{"formula": "CoGaHfNi", "sg": "F-43m", "xc": "DFT (r2SCAN)", "Hf magnetic moment [μ_B]": -0.03, "Co magnetic moment [μ_B]": 1.47, "Ni magnetic moment [μ_B]": 0.60, "Ga magnetic moment [μ_B]": 0.03}
{"formula": "FeNi3Zn", "sg": "C2/m", "xc": "DFT (r2SCAN)", "Fe magnetic moment [μ_B]": 3.06, "Zn magnetic moment [μ_B]": -0.03}
{"formula": "HgNpS2", "sg": "P-3m1", "xc": "r2SCAN+rVV10", "Np magnetic moment [μ_B]": 2.97, "S magnetic moment [μ_B]": -0.10}
{"formula": "FeTa4S8", "sg": "P63/mmc", "xc": "DFT (r2SCAN)", "Fe magnetic moment [μ_B]": 3.22}
{"formula": "Fe4NiZr", "sg": "F-43m", "xc": "DFT (r2SCAN)", "Zr magnetic moment [μ_B]": -0.53, "Fe magnetic moment [μ_B]": 2.55, "Ni magnetic moment [μ_B]": 0.78}
{"formula": "Fe3Pt", "sg": "R-3m", "xc": "DFT (r2SCAN)", "Fe magnetic moment [μ_B]": 3.03, "Pt magnetic moment [μ_B]": 0.48, "experiment": "Fe3Pt (Cu3Au type, Pm-3m): ordered moment 0.5 μB (for Pt, 4.2 K, atomically ordered); Fe3Pt (ordered fcc, Pm-3m): ordered moment 2.7 μB (for Fe)"}
{"formula": "Br8Na3Tl3V", "sg": "R-3m", "xc": "r2SCAN+U+rVV10", "V magnetic moment [μ_B]": 2.62}
{"formula": "Cr2Se4Ti", "sg": "Cm", "xc": "DFT (r2SCAN)", "Ti magnetic moment [μ_B]": 0.82}
{"formula": "Ag2Cr2Se6U", "sg": "C2/m", "xc": "DFT (r2SCAN)", "Cr magnetic moment [μ_B]": 3.08, "U magnetic moment [μ_B]": 1.94}
{"formula": "CuScZr", "sg": "I4mm", "xc": "DFT (r2SCAN)", "Sc magnetic moment [μ_B]": 0.14, "Zr magnetic moment [μ_B]": 0.19}
{"formula": "Fe4Pd15Pt", "sg": "P4/mmm", "xc": "DFT (r2SCAN)", "Pt magnetic moment [μ_B]": 0.18}
{"formula": "Cu3BrCl3", "sg": "P63/m", "xc": "r2SCAN+rVV10", "Cu magnetic moment [μ_B]": 0.10}
{"formula": "C10H12CuN8S2", "sg": "P21/c", "xc": "r2SCAN+rVV10", "Cu magnetic moment [μ_B]": 0.67}
{"formula": "TaV2Se2S4", "sg": "P3m1", "xc": "r2SCAN+rVV10", "Ta magnetic moment [μ_B]": 0.35}
{"formula": "La2O7Pu2", "sg": "Fd-3m", "xc": "DFT (r2SCAN)", "Pu magnetic moment [μ_B]": 3.57}
{"formula": "AgCo4Cu3O12", "sg": "Im-3", "xc": "r2SCAN+U", "Ag magnetic moment [μ_B]": 0.31, "Co magnetic moment [μ_B]": 0.05, "O magnetic moment [μ_B]": 0.12}
{"formula": "Ra2La2NiW2O12", "sg": "R-3m", "xc": "r2SCAN+U", "Ni magnetic moment [μ_B]": 1.70}
{"formula": "Ba3CrO9U2", "sg": "Cm", "xc": "r2SCAN+U", "Cr magnetic moment [μ_B]": 2.44}
{"formula": "Fe3GaV", "sg": "Cmcm", "xc": "DFT (r2SCAN)", "V magnetic moment [μ_B]": -1.32}
{"formula": "NiO9Pu2Rb3", "sg": "P-3m1", "xc": "r2SCAN+U", "Ni magnetic moment [μ_B]": 1.65}
{"formula": "FrPu2Cl6", "sg": "C2/m", "xc": "r2SCAN+U", "Pu magnetic moment [μ_B]": 5.12}
{"formula": "BaMoNpO6", "sg": "C2", "xc": "r2SCAN+U", "Np magnetic moment [μ_B]": 1.31, "Mo magnetic moment [μ_B]": 0.95}
{"formula": "AlBa5", "sg": "C2/m", "xc": "DFT (r2SCAN)", "Al magnetic moment [μ_B]": 0.10}
{"formula": "Zr4AgC3", "sg": "P63/mmc", "xc": "DFT (r2SCAN)", "Ag magnetic moment [μ_B]": 0.08}